Crystal & System & Functional & Remark & Result \\
\hline
amorphous HfO2 with 6.7 OH per nm² & (cyclopentadienyl)tris(dimethylamido)hafnium adsorbed on a full inhibitor layer of octylphosphonic acid (bound by OctPO3H2 + OH* → PC8H17O3* + H* + H2O; 5.0 per nm²), 1.19 nm² cell & optB88-vdW//r²SCAN+rVV10 & not checked against measurements; one patch of a glass that a learned potential made; the reference layer relaxed to a lower form & adsorption energy of the intact molecule, negative when bound -0.87 eV \\
TiN(100) (clean surface) & reaction MoCl5 → MoCl4* + Cl* at a full inhibitor layer of 1,2-ethanedithiol (bound by ethanedithiol → C2H5S2* + ½ H2; 3.4 per nm²), 1.78 nm² supercell, gas pressure 10 Pa & transition-state theory on rev-vdW-DF2//r²SCAN+rVV10 & not checked against measurements; from a constrained structure, not a true saddle; other bonds change too; the inhibitors move aside, over an unknown barrier; the rate leaves out the wait in a deeper state, so may be far too fast; the reference layer relaxed to a lower form; the top may be a constrained point on the way into the layer; with estimated vibrations & log k$_b$ (base 10, backward reaction, s⁻¹) at 400 °C 4.0; log10 of the probability of reaction per gas-surface collision at 400 °C -2.6 \\